tetragonal Pd₅Cu₄Ga (P4/mmm) was studied in r²SCAN, where its resistivity–mean free path product along the worst axis equals 19.1 ×10⁻¹⁶ Ω m².
Within r²SCAN, rhombohedral BaScF₆ (R3̄m) is found to have a resistivity–mean free path product along the worst axis of 291 ×10⁻¹⁶ Ω m² and a degree of transport spin polarisation of -100 %.